Computed values

Compound  Symmetry  Case  Method  Remark  Result
La4HfAs5  I4, No. 79  -  OFR2  -  density of states within about 0.4 eV of the Fermi level 0.257 states/eV per atom
Y5Ge3  Fmmm, No. 69  -  r2SCAN+SOC  -  density of states within about 0.4 eV of the Fermi level 0.879 states/eV per atom
CoPt3Ni2Si6  P4mm, No. 99  iron substitutional on nickel (FeNi) (site 1 of 2), 1 in every 8 substituted  DFT-PBEsol  -  density of states within about 0.4 eV of the Fermi level 0.305 states/eV per atom
LiSnS2  R-3m, No. 166  -  DFT-PBEsol  -  density of states within about 0.4 eV of the Fermi level 0.334 states/eV per atom
Ca2Pt2Ge  Fdd2, No. 43  neutral platinum vacancy defect (VPt), 30-site supercell  DFT (r2SCAN)  -  density of states within about 0.4 eV of the Fermi level 0.376 states/eV per atom
CaRhP  P2_13, No. 198  carbon substitutional on phosphorus (CP), 1 in every 8 substituted  r2SCAN+SOC  -  density of states within about 0.4 eV of the Fermi level 0.354 states/eV per atom
Au2Ga2Sb  P6_3/mmc, No. 194  -  WC  -  density of states within about 0.4 eV of the Fermi level 0.359 states/eV per atom
TaWSSe3  P3m1, No. 156  -  v2-sregTM  -  density of states within about 0.4 eV of the Fermi level 0.350 states/eV per atom
ordered Ba0.5Ca0.5PtGa  C2/m, No. 12  -  DFT-PBEsol  -  density of states within about 0.4 eV of the Fermi level 0.575 states/eV per atom
ScPtPd2  P4/mmm, No. 123  neutral platinum vacancy defect (VPt), 32-site supercell  DFT (r2SCAN)  -  density of states within about 0.4 eV of the Fermi level 0.616 states/eV per atom
Pd7Au2  P-31m, No. 162  -  r2SCAN+SOC  -  density of states within about 0.4 eV of the Fermi level 1.346 states/eV per atom
RuCo3CuAl3  P4mm, No. 99  neutral aluminum vacancy defect (VAl) (next to 9 Al, 1 Co and 4 Ru), 32-site supercell  hybrid DFT (HSE06)  -  density of states within about 0.4 eV of the Fermi level 0.337 states/eV per atom; spin polarisation near the Fermi level -15.31 %; net spin moment of the cell 20.04 μB; largest spin moment on one atom 2.184 μB
CoTi2Si2  P4/mbm, No. 127  neutral titanium vacancy defect (VTi), 30-site supercell  HSE12s  -  density of states within about 0.4 eV of the Fermi level 0.307 states/eV per atom
La2Cu2O5  Pbam, No. 55  tantalum substitutional on copper (TaCu), 1 in every 8 substituted  LDA+U  doubtful: the average over energy may be far from the value at the Fermi level itself, and can even change the other way  density of states within about 0.4 eV of the Fermi level 0.181 states/eV per atom
ordered BaMg1.5Zn0.5  R-3m, No. 166  -  DFT-PBEsol  -  density of states within about 0.4 eV of the Fermi level 0.907 states/eV per atom
Sc8C3O  R-3m, No. 166  tungsten substitutional on scandium (WSc) (next to 3 C), 1 in every 16 substituted  DFT-PBEsol  -  density of states within about 0.4 eV of the Fermi level 0.679 states/eV per atom